compound, symmetry, system, functional, remark, smallest-magnitude principal value of the ¹⁷⁷Hf hyperfine tensor [MHz], intermediate-magnitude principal value of the ¹⁷⁷Hf hyperfine tensor [MHz], ¹⁷⁷Hf principal hyperfine coupling constant (largest in magnitude) [MHz]
hafnium oxide, "Pca21, no. 29", "Al–Al defect pair (Al_Hf–Al_Hf), charge -1, spin 1/2, about C1 symmetry, nucleus: Hf with 7 O at 2.05 to 2.33 Å, 3.48 Å from the atom with the most spin", HSE06, this charge is never the stable one; the electron may be partly the host's own; the isotropic part lacks core polarization, -4.68, -5.38, -5.51